Computed values

The (010) surface plane of ScZrGa₂Ge₂ (Amm2, no. 38) (9.7 Å film) was studied in PET-OMAD-S (machine-learned potential), where its γ_surf equals 1.34 J/m².

Within DFT (LDA), the (001) surface of MnS (Fm-3m) (7.4 Å film) (remark: not the ground state) is found to have a γ_surf of 0.80 J/m².

The (110) surface plane of ordered Sn₀.₅Si₀.₅O₂ (C222₁, no. 20) (5.1 Å film) was studied in MACE-MPA-0+D3(BJ) (machine-learned potential), where its γ_surf equals 0.43 J/m².

The (112̄0) surface plane of CdZn₂Se₃ (P3m1, no. 156) (4.0 Å film) was studied in PET-OMAD-S (machine-learned potential), where its γ_surf equals 0.29 J/m².

Within DFT (LDA), the (010) surface of ZrGa2 (Cmmm) (13.0 Å film) (remark: doubtful: it includes the strain energy of another functional's geometry) is found to have a γ_surf of 1.48 J/m².

Within SevenNet-l3i5 (machine-learned potential), the (112̄0) surface plane of CoRu (R3̄m, no. 166) (9.0 Å film) is found to have a γ_surf of 2.61 J/m².

The (11-20) surface of AlYO3 (P3m1) (6.6 Å film) was studied in MACE-MPA-0+D3(BJ) (machine-learned potential), where its γ_surf equals 0.68 J/m².

The (100) surface plane of Sr₂TiSnO₆ (I4/m, no. 87) (11.1 Å film) was studied in MACE-MPA-0 (machine-learned potential), where its γ_surf equals 0.99 J/m².

The (110) surface plane of TiNbRu₂ (P4/mmm, no. 123) (6.5 Å film) was studied in DFT (PBE) (remark: doubtful: it includes the strain energy of another functional's geometry), where its γ_surf equals 2.23 J/m².

The (001) surface plane of rock-salt lead monotelluride (Fm3̄m, no. 225) (9.8 Å film) was studied in DFT (PBE), where its γ_surf equals 0.20 J/m².

The (112̄0) surface plane of ordered ZnSe₀.₂Te₀.₈ (R3m, no. 160) (8.5 Å film) was studied in DFT (r2SCAN), where its γ_surf equals 0.30 J/m².

Within DFT (PBEsol), the (0001) surface plane of Sr₃CrN₃ (P6₃/m, no. 176) (7.8 Å film) (remark: doubtful: a reported test of magnetic order or of stability may not show what is said of it) is found to have a γ_surf of 0.73 J/m².

The (112̄0) surface plane of Mg₂AsCl (R3m, no. 160) (8.7 Å film) was studied in LAK (remark: doubtful: it includes the strain energy of another functional's geometry), where its γ_surf equals 0.39 J/m².

The (100) surface plane of In₃P₂As (I4/mmm, no. 139) (5.9 Å film) was studied in DFT (r2SCAN), where its γ_surf equals 0.79 J/m².

Within DFT (PBEsol), the (010) surface of In3PAsSb (Cm) (6.5 Å film) is found to have a γ_surf of 0.57 J/m².

The (100) surface plane of marcasite-type copper diselenide (12.4 Å film) was studied in DFT (LDA), where its γ_surf equals 0.65 J/m².

Within PET-OMAD-S (machine-learned potential), the (100) surface plane of ordered Hf₀.₅Ti₀.₅O₂ (C2/m, no. 12) (10.1 Å film) is found to have a γ_surf of 1.04 J/m².

Within DFT (PBE), the (100) surface of Hf3NbN4 (C2/m) (15.5 Å film) is found to have a γ_surf of 2.52 J/m².

The (110) surface plane of Ti₂ZnSn (Pmmm, no. 47) (7.1 Å film) was studied in PET-OMAD-S (machine-learned potential), where its γ_surf equals 1.32 J/m².

The (001) surface plane of tetragonal tungsten silicide (I4/mmm, no. 139) (15.6 Å film) was studied in DFT (PBEsol), where its γ_surf equals 2.83 J/m².

The (0001) surface plane of dhcp palladium (15.8 Å film) was studied in optB88-vdW, where its γ_surf equals 1.58 J/m². As measured, Pd (fcc, Fm-3m) has a mean surface energy of 2.1 J/m².

The (010) surface plane of RhCoPt₂ (C2/m, no. 12) (6.7 Å film) was studied in MACE-MPA-0 (machine-learned potential), where its γ_surf equals 2.12 J/m².

Within DFT (LDA), the (100) surface plane of ordered Ga₀.₅Al₀.₅N (Pmn2₁, no. 31) (4.8 Å film) (remark: doubtful: it includes the strain energy of another functional's geometry) is found to have a γ_surf of 2.33 J/m².

Within PET-MAD-S 1.6 (machine-learned potential), the (001) surface plane of rock-salt titanium(III) nitride (Fm3̄m, no. 225) (6.4 Å film) is found to have a γ_surf of 1.33 J/m².

The (110) surface plane of ZrPtSn (F4̄3m, no. 216) (11.3 Å film) was studied in DFT (PBE), where its γ_surf equals 1.72 J/m².

Within r2SCAN+D3(BJ), the (112̄0) surface plane of ordered Cd₀.₂₅Zn₀.₇₅O (P3m1, no. 156) (5.0 Å film) (remark: doubtful: it includes the strain energy of another functional's geometry) is found to have a γ_surf of 1.13 J/m².

The (110) surface plane of PtNiGa₂ (P4/mmm, no. 123) (6.4 Å film) was studied in DFT (PBEsol), where its γ_surf equals 0.98 J/m².

The (100) surface of CuSbS2 (Pnma) (9.0 Å film) was studied in DFT (PBEsol), where its γ_surf equals 0.45 J/m².

Within DFT (PBE), the (112̄0) surface plane of In₃Al₂As₄Sb (R3m, no. 160) (4.3 Å film) is found to have a γ_surf of 0.36 J/m².

Within DFT (LDA), the (010) surface plane of Zn₂HfSnO₆ (P2₁/c, no. 14) (10.7 Å film) (remark: doubtful: it includes the strain energy of another functional's geometry) is found to have a γ_surf of 1.62 J/m².

Within DFT (PBEsol), the (100) surface of CaGaN (P4/nmm) (8.8 Å film) is found to have a γ_surf of 1.24 J/m².

Within MACE-MPA-0+D3(BJ) (machine-learned potential), the (010) surface plane of NbVO₅ (Cm, no. 8) (9.2 Å film) is found to have a γ_surf of 0.75 J/m².